{"compound": "Ca dissolved interstitially in a-Si:H with 10% H", "system": "q = +1, average of the lowest-energy sites of the cells", "method": "DFT-r2SCAN", "remark": "this method missed its lab check; a learned potential made the glass; charge or spin leaves the guest in some cells", "d_min(Ca–X), X = any neighbouring atom [Å]": 2.55}
{"compound": "amorphous In-Zn-O with In:Zn = 1:2", "system": "Zn atom (bonded to 4 O; 3.97 Å from the defect) at an O vacancy (charge 0; the missing O was bonded to 2 In and 2 Zn; nearest metals Zn at 1.5 Å, Zn at 1.6 Å, In at 2.3 Å, In at 2.6 Å and Zn at 2.9 Å)", "method": "DFT-r2SCAN", "remark": "not checked against measurements; a learned potential made the glass; with the core hole its sign may differ", "initial-state zinc 1s core-electron binding energy minus its mean value in the film without defects [eV]": 0.09, "defect-induced initial-state shift in the Zn 1s binding energy of the same atom [eV]": -0.01}
{"compound": "h-BN", "space_group": "P63/mmc", "system": "Be on B's site next to Si on B's site, at the measured lattice, charge +1, spin 1/2, about C1 symmetry, nucleus: Be with 3 N at 1.55 to 1.58 Å, part of the defect, 1.58 Å from the atom with the most spin", "method": "DD-PBE0 on HSE06 geometries", "⁹Be isotropic hyperfine interaction constant a [MHz]": 3.90, "⁹Be anisotropic hyperfine parameter b (A∥ = a + 2b) [MHz]": -1.05, "⁹Be quadrupole coupling constant [MHz]": 2.38, "integrated spin magnetization in the atom's Voronoi volume [electrons]": 0.001}
{"compound": "solid Ti(C12H28N2Si2)2 (C12H28N2Si2 has SMILES C[Si](C)(C)[N-]C1CCCCC1[N-][Si](C)(C)C)", "system": "molecular crystal, space group P31, 3 formula units per primitive cell, hypothetical structure by analogy with the zirconium compound", "method": "rev-vdW-DF2", "remark": "this method missed its lab check on differences between like compounds; this functional's sublimation energies depend on the pseudopotentials", "static sublimation energy without vibrational contributions [kJ/mol]": 144.4, "sublimation enthalpy at 298 K, estimated as the static lattice energy magnitude minus 2RT [kJ/mol]": 139.4, "negative of the intermolecular lattice energy [kJ/mol]": 148.3, "ΔE_relax (isolated molecule, crystal geometry → optimized geometry) [kJ/mol]": -3.9}
{"compound": "hexagonal Pd2Si", "space_group": "P-62m", "system": "vacancy-mediated sodium diffusion, Pd-site substitutional–vacancy pair, vacancy also on the Pd site", "method": "DFT-r2SCAN", "remark": "not checked against measurements; activation energies built on it missed their lab check", "migration barrier within the (001) plane [eV]": 1.11, "upper bound on the barrier to 3D long-range migration, Em [eV]": 1.65, "peak energy of the highest impurity–vacancy exchange step, measured from the most strongly bound impurity–vacancy pair [eV]": 0.29}
{"compound": "α-Al2O3", "space_group": "R-3c", "system": "substitutional manganese on the aluminum site, spin state with total moment 3 μB for defect charge +1 and 4 μB for defect charge 0", "method": "DFT-HSE06", "remark": "the carrier changes its orbital on the way; such barriers missed their lab check, and real ones can be far lower", "classical barrier for hole capture at charge state 0 (configuration-coordinate diagram) [eV]": 0.37, "Marcus hole-capture barrier, q = 0 [eV]": 0.25}
{"compound": "ZrN", "space_group": "Fm-3m", "system": "Os migration by the vacancy mechanism, on Zr's site, paired with a vacancy of Zr", "method": "RPBE on r²SCAN geometries", "remark": "not checked against measurements; a structure wasn't relaxed in its final electronic state; activation energies built on it missed their lab check", "3D migration barrier [eV]": 2.56, "peak energy of the highest impurity–vacancy exchange step, measured from the most strongly bound impurity–vacancy pair [eV]": 2.57}
{"compound": "H3PO4-mediated Si–N bond breaking with H3O⁺ participation in the Si(NH2)2F-NHSiH3 cluster model of SiN_x in aqueous media", "system": "associative mechanism, 3 additional explicit waters, preformed etchant complex at 1 mol/L", "method": "LC-ωPBE-D3(BJ)/SMD//B3LYP-D4", "remark": "this method missed its lab check; in ωB97M-V/SMD it lies below a neighboring minimum, so is no barrier from that side", "Gibbs free energy change at 25 °C from the separated reactants to transition state 1 (Si-O bond-forming step) [kJ/mol]": -8.2}
{"compound": "β-Ga2O3", "space_group": "C2/m", "system": "Br on O's site, charge +2, spin 1/2, on the O site with 3 Ga at a mean 1.91 Å, about C1 symmetry, nucleus: O with 3 Ga at 1.85 to 1.92 Å, 2.82 Å from the atom with the most spin", "method": "DFT-HSE06", "remark": "this charge is never the stable one", "¹⁷O hyperfine coupling (Axx + Ayy + Azz)/3 [MHz]": -6.46, "¹⁷O anisotropic HFCC A_aniso (A∥ = A_iso + 2A_aniso) [MHz]": -5.10, "eQV_zz/h at the ¹⁷O nucleus [MHz]": 6.88, "quadrupolar asymmetry parameter ηQ": 0.20, "integrated spin magnetization in the atom's Voronoi volume [electrons]": 0.027, "spin-up minus spin-down s occupation in the atom's PAW sphere [electrons]": 0.001}
{"compound": "amorphous In-Zn-O with In:Zn = 5:1", "system": "Zn atom (bonded to 4 O at 1.93 to 2.05 Å), no defects, quench #7", "method": "DFT-r2SCAN", "remark": "such values missed their lab check; a learned potential made the glass; the sign means little, as η is near 1", "⁶⁷Zn quadrupolar coupling constant C_Q [MHz]": 23.2, "ηQ": 0.95}
{"compound": "gaseous InMe(OEt)", "system": "name: ethoxo(methyl)indium", "method": "binary-encounter-Bethe (BEB) theory on G0W0 levels//ωB97X-D3(BJ)", "remark": "not checked against measurements", "total electron-impact ionization cross section at 8 eV [Å²]": 0.0570, "total electron-impact ionization cross section at 10 eV [Å²]": 0.414, "total electron-impact ionization cross section at 12 eV [Å²]": 1.16, "total electron-impact ionization cross section at 15 eV [Å²]": 2.76, "total electron-impact ionization cross section at 20 eV [Å²]": 6.15, "total electron-impact ionization cross section at 30 eV [Å²]": 10.9}
{"compound": "bulk solid SnF4", "space_group": "I4/mmm", "system": "etch reaction SnF4(s) + 2 H2O(g) → SnF2(OH)2(g) + 2 HF(g)", "method": "HSE06-D3(BJ)//r²SCAN+rVV10", "remark": "only r2SCAN+rVV10 has a lab check's verdict", "total reaction energy per atom removed [eV]": 2.13}
{"compound": "HfAl2O5 glass", "system": "reaction Hf-O + H2 → Hf-H + H-O of one molecule with one Hf-O bond, barrier top at a typical 2 Å bond, attacked Hf 7-fold coordinated by O, leaving O bound to 1 Al and 2 Hf at 103° and 121° to the bond", "method": "r²SCAN+rVV10", "remark": "a learned potential made the glass; the attacked bond doesn't fully break", "q_Bader(attacked Hf) [e]": 2.60, "Bader charge on the leaving O atom [e]": -1.39, "partial charge (Bader) on the attacking H of the molecule [e]": -0.54, "Bader charge q(H) of the transferred atom [e]": 0.50}
{"compound": "gas-phase abstraction by O from Rh(N,N'-dimethylacetamidinate)(CO)2, giving Rh(CH3NC(CH3)NCH2)(CO)2 + OH", "system": "Me-amd: N,N'-dimethylacetamidinate", "method": "ωB97M-V//ωB97X-D3(BJ)", "remark": "this method missed its lab check on transition metals' reaction enthalpies", "ΔH_rxn at 298 K [kJ/mol]": -72.8, "Gibbs free energy of reaction at 100 °C and 1 bar [kJ/mol]": -79.2, "Gibbs free energy of reaction at 200 °C and 1 bar [kJ/mol]": -81.4, "Gibbs free energy of reaction at 300 °C and 1 bar [kJ/mol]": -83.8, "Gibbs free energy of reaction at 400 °C and 1 bar [kJ/mol]": -86.3}
{"compound": "short-circuited Ru(0001)/ZrO2(111)/Ru(0001) capacitor with a polar Pca2_1 film", "system": "8 cation monolayers, misfit taken up by straining the hcp Ru, atomically abrupt interfaces, no domain walls, polarization referred to the cubic fluorite structure", "method": "TASK on r²SCAN+rVV10 geometries", "remark": "not checked against measurements", "out-of-plane E-field in the film (negative if depolarizing) [MV/cm]": 1.3}
{"compound": "an extra Co atom in amorphous GeSe", "system": "charge +1, mean over cells' lowest sites", "method": "DFT-r2SCAN", "remark": "a learned potential made the glass; charge or spin leaves the guest in some cells", "Bader effective charge of Co, positive for electron loss [e]": 0.18, "total spin moment M_tot [μB]": 1}
{"compound": "Rh(hfac)(CO)2 adsorbed on Rh(111) precovered with 7.6 H per nm²", "system": "1.57 nm² cell, hfac: hexafluoroacetylacetonate", "method": "optB88-vdW//rev-vdW-DF2", "remark": "the same calculation in rev-vdW-DF2 missed its lab check on clean surfaces", "energy of adsorption (negative = exothermic) [eV]": -3.10, "adsorption energy relative to that on the clean surface (positive = destabilized) [eV]": 0.31}
{"compound": "one Ge atom filling a single Ni vacancy 3.3 Å beneath the Ni/Si-terminated (010) facet of NiSi", "system": "shortest axis b, longest axis c", "method": "rev-vdW-DF2", "z(Ge) − z(top atoms of clean surface) [Å]": -3.22, "Ge offset from the lattice site [Å]": 0.12, "shortest Ge–Si distance [Å]": 2.46, "shortest Ge–Ni distance [Å]": 2.59, "AIM atomic charge q_Ge [e]": -0.12, "maximum host-atom displacement Δr_max [Å]": 0.31}
{"compound": "cleavage of the Si–O bond of Si(CH3)(OH)2–OSi(OH)3, a molecular model of a low-κ organosilicate dielectric, by a pair of HF molecules in water", "system": "associative mechanism, 3 additional explicit waters, preformed etchant complex at 1 mol/L", "method": "ωB97M-V/SMD//B3LYP-D4", "remark": "this method missed its lab check", "Gibbs free energy barrier at 25 °C (largest rise from the reactants or any preceding minimum) [kJ/mol]": 66.7, "log10 of the pseudo-first-order Eyring rate constant per bond in s⁻¹ at 25 °C and 1 mol/L preassociated etchant": 1.1}
{"compound": "layered hexagonal phase of AlN containing beryllium at 16.7% and germanium at 16.7% of the cation sites, constrained to stay flat", "system": "zero stress, one Al32Be8Ge8N48 special quasirandom structure (SQS)", "method": "HSE06 on r²SCAN+rVV10 geometries", "remark": "not checked against measurements", "VBM position with the wurtzite VBM as zero, anion-aligned [eV]": 1.14, "E_CBM − E_CBM(wurtzite), aligned at the anions [eV]": -0.15}
{"compound": "H-decorated V_O near the interface between amorphous HfO2 and monolayer MoS2", "system": "in the amorphous HfO2, 1.1 Å away from interface 1", "method": "HSE06+D3(BJ)", "remark": "one site in one model; its depth differs with its charge; this method missed its lab check", "isotropic 95Mo hyperfine parameter at the most spin-polarized atom in charge state -1 [MHz]": 27.5}
{"compound": "wurtzite GaN", "space_group": "P63mc", "system": "substitutional manganese on the gallium site complexed with substitutional sulfur on the nitrogen site, charge +1, spin 2, about Cs symmetry, nucleus: N with 4 Ga at 1.96 to 1.98 Å, 2.75 Å from the atom with the most spin", "method": "DFT-HSE06", "isotropic part of the nitrogen-14 hyperfine tensor [MHz]": 3.16, "nitrogen-14 anisotropic hyperfine parameter (A∥ − a)/2 [MHz]": 0.51, "e²Qq/h (¹⁴N) [MHz]": 0.23, "quadrupolar asymmetry parameter ηQ": 0.85, "integrated spin magnetization in the atom's Voronoi volume [electrons]": 0.024, "spin-up minus spin-down s occupation in the atom's PAW sphere [electrons]": 0.004}
{"compound": "transition structure for gas-phase O-atom transfer, Pt(PF3)3 + N2O → PtO(PF3)3 + N2", "system": "triplet pathway, step 2 of 2", "method": "ωB97X-D3(BJ)", "length of the N–O bond that is cleaved in the reaction [Å]": 1.51, "Mayer bond order for the nitrogen–oxygen bond that undergoes cleavage in the reaction": 0.76, "distance between the Pt and O atoms that become bonded in the reaction [Å]": 2.10, "Pt-O MBO (bond formed on reaction)": 0.55}
{"compound": "tetragonal SrTiO3", "system": "substitutional molybdenum on the titanium site, spin state with total moment 1 μB for defect charge +1 and 2 μB for defect charge 0", "method": "DFT-HSE06", "remark": "depends on the cell's size; may include a distortion of the host itself", "generalized coordinate change ΔQ, charge states +1/0 [amu^½ Å]": 1.64, "largest atomic displacement between the +1 and 0 charge states [Å]": 0.11}